First-principles data

1. amorphous Al₂O₃ film surface with an areal OH density of 7.2/nm², reaction InCp → In* + C5H5* (InCp = (cyclopentadienyl)indium), in-plane cell area 1.11 nm²: r2SCAN+rVV10 (remark: one patch of a glass that a learned potential made; other bonds change too; the slab has a lower form) interatomic distance across the newly formed In–O bond in the relaxed product 2.50 Å, interatomic distance across the newly formed C–Al bond in the relaxed product 2.34 Å
2. hydroxylated monoclinic HfO2(001), with 7.6 bridging OH per nm², reaction O-H* + InMe3 → O-InMe2* + CH4 (first ligand exchange), A_cell = 1.06 nm²: r2SCAN+rVV10 In–O interatomic distance for the new bond in the product structure 2.21 Å